Computed values

| crystal | symmetry | method | result |
|---|---|---|---|
| Sr2EuMoO6 | P21/c | r²SCAN | Mo–O nearest-neighbor distance 1.94 Å; Eu–O nearest-neighbor distance 2.34 Å; Sr–O nearest-neighbor distance 2.50 Å |
| Na3LiZnRuO6 | C2 | r²SCAN | Ru–O nearest-neighbor distance 1.92 Å; Zn–O nearest-neighbor distance 2.06 Å; Li–O nearest-neighbor distance 2.14 Å; Na–O nearest-neighbor distance 2.28 Å |
| K2ReOCl5 | Pnma | r2SCAN+rVV10 | Re–O nearest-neighbor distance 1.66 Å; Re–Cl nearest-neighbor distance 2.37 Å; K–Cl nearest-neighbor distance 3.17 Å |
| NaTlMgI4 | P21/m | r2SCAN+rVV10 | Mg–I nearest-neighbor distance 2.70 Å; Na–I nearest-neighbor distance 3.17 Å; Tl–I nearest-neighbor distance 3.42 Å |
| CaFeNiAs2 | I-4m2 | r²SCAN | Fe–As nearest-neighbor distance 2.36 Å; Ni–As nearest-neighbor distance 2.36 Å; Ca–As nearest-neighbor distance 3.18 Å |
| Mg8GaAl2 | Immm | r²SCAN | Mg–Ga nearest-neighbor distance 2.72 Å; Mg–Al nearest-neighbor distance 2.92 Å; nearest-neighbour spacing d(Mg–Mg) 2.97 Å |
| Mg2FeO2(BO3) | Pbam | r2SCAN+U | B–O nearest-neighbor distance 1.37 Å; Fe–O nearest-neighbor distance 1.97 Å; Mg–O nearest-neighbor distance 1.97 Å |
| BaSn2I6 | R-3m | r2SCAN+rVV10 | Sn–I nearest-neighbor distance 3.22 Å; Ba–I nearest-neighbor distance 3.39 Å |
| Sr2Zn5Si | Cmcm | r²SCAN | Zn–Si nearest-neighbor distance 2.50 Å; nearest-neighbour spacing d(Zn–Zn) 2.53 Å; Sr–Zn nearest-neighbor distance 3.17 Å |
| In13Bi3 | Amm2 | r²SCAN | nearest-neighbour spacing d(In–In) 3.18 Å; In–Bi nearest-neighbor distance 3.19 Å |
| Sc5Ir6Zn | Immm | r²SCAN | Sc–Ir nearest-neighbor distance 2.69 Å; Ir–Zn nearest-neighbor distance 2.74 Å |
| C19H11NO2RuS | P-1 | r2SCAN+rVV10 | H–C nearest-neighbor distance 1.08 Å; C–O nearest-neighbor distance 1.15 Å; N–C nearest-neighbor distance 1.34 Å; nearest-neighbour spacing d(C–C) 1.38 Å; C–S nearest-neighbor distance 1.77 Å; Ru–C nearest-neighbor distance 1.85 Å |